Calculated properties

1. Ca2Cu4Zn3Ga (P-4m2): r²SCAN energy width ΔE of the hyperbolic window 0.00 eV, average interband dielectric loss factor ε″ over the 800–2500 nm band 50
2. Sr-Sc-In compound SrScIn2 (P4/mmm): r²SCAN energy width ΔE of the hyperbolic window 0.00 eV, average interband dielectric loss factor ε″ over the 800–2500 nm band 26
3. Sc-Ga-Al compound ScGa5Al (P4/mmm): r²SCAN energy width ΔE of the hyperbolic window 0.00 eV, average interband dielectric loss factor ε″ over the 800–2500 nm band 59
4. Ca-Pt-Zn compound Ca4PtZn3 (Pmm2): r²SCAN energy width ΔE of the hyperbolic window 0.00 eV, average interband dielectric loss factor ε″ over the 800–2500 nm band 31
5. Y-Mg-Ga compound YMgGa4 (P-6m2): r²SCAN energy width ΔE of the hyperbolic window 0.07 eV, average interband dielectric loss factor ε″ over the 800–2500 nm band 63
6. PdTe (palladium monotelluride) (Imm2): r²SCAN energy width ΔE of the hyperbolic window 0.00 eV, average interband dielectric loss factor ε″ over the 800–2500 nm band 51
7. calcium scandium zirconium nitride CaSc3Zr2N6 (C2/m): r²SCAN energy width ΔE of the hyperbolic window 0.00 eV, average interband dielectric loss factor ε″ over the 800–2500 nm band 1.3
8. Sc2Zn5In (Cmcm): r²SCAN energy width ΔE of the hyperbolic window 0.00 eV, average interband dielectric loss factor ε″ over the 800–2500 nm band 44
9. Ca-Mg compound Ca3Mg (P4/mmm): r²SCAN energy width ΔE of the hyperbolic window 0.00 eV, average interband dielectric loss factor ε″ over the 800–2500 nm band 18
10. PSc2Te (P63/mmc): r²SCAN energy width ΔE of the hyperbolic window 0.53 eV, average interband dielectric loss factor ε″ over the 800–2500 nm band 5.5
11. Sr-Pd-Al compound SrPdAl (Pnma): r²SCAN energy width ΔE of the hyperbolic window 0.00 eV, average interband dielectric loss factor ε″ over the 800–2500 nm band 36
12. Mg-Au-In compound Mg2Au2In (P4/mbm): r²SCAN energy width ΔE of the hyperbolic window 0.00 eV, average interband dielectric loss factor ε″ over the 800–2500 nm band 63
13. Zr6PdGe2 (P-62m): r²SCAN energy width ΔE of the hyperbolic window 0.00 eV, average interband dielectric loss factor ε″ over the 800–2500 nm band 37
14. Hf-Ti compound HfTi (Cmcm): r²SCAN energy width ΔE of the hyperbolic window 0.00 eV, average interband dielectric loss factor ε″ over the 800–2500 nm band 39
15. Sr-Ni-In compound Sr2Ni2In3 (C2/m): r²SCAN energy width ΔE of the hyperbolic window 0.00 eV, average interband dielectric loss factor ε″ over the 800–2500 nm band 31
16. Mg5Nb3N8 (R-3m): r²SCAN energy width ΔE of the hyperbolic window 0.06 eV, average interband dielectric loss factor ε″ over the 800–2500 nm band 1.2
17. Ho-Ni-Ga compound Ho6Ni2Ga (Immm): r²SCAN energy width ΔE of the hyperbolic window 0.00 eV, average interband dielectric loss factor ε″ over the 800–2500 nm band 39
18. Ni-Cu-Zn compound Ni2Cu3Zn2 (P-1): r²SCAN energy width ΔE of the hyperbolic window 0.00 eV, average interband dielectric loss factor ε″ over the 800–2500 nm band 23
19. Ca-Pd-Sn compound Ca3Pd2Sn3 (C2/m): r²SCAN energy width ΔE of the hyperbolic window 0.00 eV, average interband dielectric loss factor ε″ over the 800–2500 nm band 34
20. NiCu4Zn4 (I4/mmm): r²SCAN energy width ΔE of the hyperbolic window 0.00 eV, average interband dielectric loss factor ε″ over the 800–2500 nm band 12
21. LaMgZn10 (Pmmm): r²SCAN energy width ΔE of the hyperbolic window 0.00 eV, average interband dielectric loss factor ε″ over the 800–2500 nm band 46
22. Sc2Pd2Bi (P4/mbm): r²SCAN energy width ΔE of the hyperbolic window 0.12 eV, average interband dielectric loss factor ε″ over the 800–2500 nm band 31
23. Mg-Ni-Cu compound Mg8NiCu2 (C2/m): r²SCAN energy width ΔE of the hyperbolic window 0.00 eV, average interband dielectric loss factor ε″ over the 800–2500 nm band 39
24. Hf-Nb-Au compound Hf2NbAu (P4/mmm): r²SCAN energy width ΔE of the hyperbolic window 0.00 eV, average interband dielectric loss factor ε″ over the 800–2500 nm band 36
25. barium nickel antimonide BaNiSb2 (Cmcm): r2SCAN+rVV10 energy width ΔE of the hyperbolic window 0.00 eV, average interband dielectric loss factor ε″ over the 800–2500 nm band 29
26. AsPPd2Sr (I4/mmm): r²SCAN energy width ΔE of the hyperbolic window 0.00 eV, average interband dielectric loss factor ε″ over the 800–2500 nm band 25
27. Hf-Al compound Hf5Al (Cmmm): r²SCAN energy width ΔE of the hyperbolic window 0.00 eV, average interband dielectric loss factor ε″ over the 800–2500 nm band 48
28. Sr-Zn-In compound Sr2Zn5In (Cmcm): r²SCAN energy width ΔE of the hyperbolic window 0.00 eV, average interband dielectric loss factor ε″ over the 800–2500 nm band 47
29. Sc-Ni-Al compound ScNi2Al5 (Immm): r²SCAN energy width ΔE of the hyperbolic window 0.00 eV, average interband dielectric loss factor ε″ over the 800–2500 nm band 31
30. La-Sc-Al compound LaSc4Al5 (P4/mmm): r²SCAN energy width ΔE of the hyperbolic window 0.00 eV, average interband dielectric loss factor ε″ over the 800–2500 nm band 33
31. Hf-Ni compound Hf3Ni5 (Cmcm): r²SCAN energy width ΔE of the hyperbolic window 0.00 eV, average interband dielectric loss factor ε″ over the 800–2500 nm band 53
32. ScTi2TaN4 (P2/m): r²SCAN energy width ΔE of the hyperbolic window 0.00 eV, average interband dielectric loss factor ε″ over the 800–2500 nm band 21